First-principles data

crystal & space group & system & method & remark & result \\
\hline
La3FeN4 & Pmmm & - & r²SCAN & - & V/N 15.8 Å³/atom \\
Sr8H8I5Br3 & P4mm & - & HSE & - & calculated minimum direct energy gap 4.40 eV \\
RbAuCl3 & C2/m & - & r2SCAN+rVV10 with independent particles and HSE06's gap & on HSE06's gap & theoretical maximum solar cell efficiency for a film 30 nm thick 18.9 %; linear absorption coefficient at a wavelength of 589 nm 44.80 per μm \\
Zr3GeO8 & I-42m & - & r²SCAN & - & hydrostatic charge constant (dh) 0.0 pC/N; maximum shear-mode piezoelectric charge coefficient 79.5 pC/N; maximum thickness-shear electromechanical coupling coefficient k² 43.0 % \\
MnAg2P2 & P-3m1 & - & r²SCAN & - & V/N 17.2 Å³/atom \\
Ag2ZrTeO6 & R-3 & - & r²SCAN & - & net magnetic moment μ 0.00 Bohr magnetons per atom \\
MoO3 & C2221 & - & r2SCAN+D4 & - & electron effective mass m* 0.31 m0 \\
ThBeSiC2 & P3m1 & wavelength: 633, thickness: 10 & r2SCAN, from the optical spectrum & - & ħω_p (Drude) 3.91 eV \\
NaAg2As2 & I4/mmm & - & r²SCAN & - & net magnetic moment μ 0.00 Bohr magnetons per atom \\
scandium orthoborate (ScBO3) & C2/c & - & HSE & - & calculated minimum direct energy gap 6.29 eV \\
ZrSnO3 & R3m & - & r2SCAN+rVV10 & - & net magnetic moment μ 0.00 Bohr magnetons per atom \\
Ba2Mg(BO3)2 & R-3m & - & HSE & - & calculated band gap Eg 6.61 eV \\
KYSe2 & R-3m & - & HSE & - & calculated minimum direct energy gap 3.67 eV \\
SrHf(PO4)2 & C2/m & - & r²SCAN & - & net magnetic moment μ 0.00 Bohr magnetons per atom \\
arsenic sulfoiodide (AsSI) & P21/c & - & r2SCAN+rVV10 & - & ρ_calc 4.44 g/cm³; formation energy ΔEcp relative to the most competing phases -17 meV per atom; E_coh 2.73 eV/atom \\
InPb3 & R-3m & - & isotropic Eliashberg theory in PBEsol & - & Tc (isotropic Migdal–Eliashberg) 4.5 K \\